Computed values

Q: What does MS1 give for In₄AlN₂As₃ (R3m)?
A: The theoretical energy gap is 0.00 eV.

Q: What does PET-MAD-S 1.6 (machine-learned potential) give for LaMg₆Al₂ (P4/mmm)?
A: The atomic volume is 23.4 Å³ per atom.

Q: What does TM give for AgBiSCl₂ (Cmcm)?
A: The theoretical energy gap is 1.12 eV.

Q: What does DFT-LDA give for Pb₄ZnS₄Te (Imm2)?
A: The frequency of the lowest Γ-point optical mode (negative values denote imaginary frequencies) is -53.96 cm-1.